[r2SCAN] substitutional Ti on the Sc sublattice at the Σ3 (112)/[1-10] STGB in L1_2 Al3Sc, substituting for Sc 3.4 Å from the boundary plane, one solute atom per 1.64 nm² (remark: not checked against measurements): energy of the segregated solute minus that of the solute on a substitutional site in bulk Al3Sc = 0.01 eV
[PBEsol] substitutional Cl on Al sites at the Al3Sc(111)/TaN(0001) interface (WC-type TaN, Ta-terminated), one solute atom per 0.87 nm², matched at 1:4 surface cells, rotated by 0°, TaN strained by -1.6% and -1.6% (remark: not checked against measurements; an idealized interface, with no sites tried inside the TaN): minimum segregation energy over all sites, relative to a substitutional site in bulk Al3Sc (negative if bound) = -0.32 eV
[r2SCAN] S substituting for Sc at the metastable form of the coincidence interface of Al3Sc(111) with N-terminated wurtzite AlN(000-1), one solute atom per 1.16 nm², matched at 4:13 surface cells, rotated by 13.9°, AlN strained by 3.2% and 3.2% (remark: not checked against measurements; an idealized interface, with no sites tried inside the AlN; the clean interface may be only metastable; the solute relaxes over 1 Å off that site): minimum segregation energy over all sites, relative to a substitutional site in bulk Al3Sc (negative if bound) = -3.64 eV
[r2SCAN] Si substituting for Sc at the coincidence interface of Al3Sc(111) with O-terminated α-quartz SiO2(0001), substituting for Sc 2.7 Å from the interface plane, one solute atom per 0.87 nm², matched at 3:4 surface cells, rotated by 30°, SiO2 strained by 1.7% and 1.7% (remark: not checked against measurements; an idealized interface, with no sites tried inside the SiO2; the partner has distorted; a lower structure may exist): energy of the segregated solute minus that of the solute on a substitutional site in bulk Al3Sc = -0.66 eV
[RPBE+D4] P substituting for Sc at the coincidence interface of Al3Sc(111) with two sheets of graphene, one solute atom per 0.87 nm², matched at 3:16 surface cells, rotated by 30°, graphene strained by 1.8% and 1.8% (remark: not checked against measurements; an idealized interface, with no sites tried inside the graphene; the solute relaxes over 1 Å off that site): minimum segregation energy over all sites, relative to a substitutional site in bulk Al3Sc (negative if bound) = -1.29 eV
[RPBE] P-for-Al substitution at the coincidence-type interphase boundary between (111)-oriented Al3Sc and (0001)-oriented Ru, one solute atom per 0.87 nm², matched at 3:13 surface cells, rotated by 16.1°, Ru strained by 2.7% and 2.7% (remark: not checked against measurements; an idealized interface, with no sites tried inside the Ru): minimum segregation energy over all sites, relative to a substitutional site in bulk Al3Sc (negative if bound) = -0.76 eV
[r2SCAN] S substituting for Sc at the coincidence interface of Al3Sc(111) with Si-terminated 3C-SiC(111), substituting on the most compressed Sc site, one solute atom per 1.16 nm², matched at 4:13 surface cells, rotated by 13.9°, SiC strained by 4.1% and 4.1% (remark: not checked against measurements; an idealized interface, with no sites tried inside the SiC): energy of the segregated solute minus that of the solute on a substitutional site in bulk Al3Sc = -2.36 eV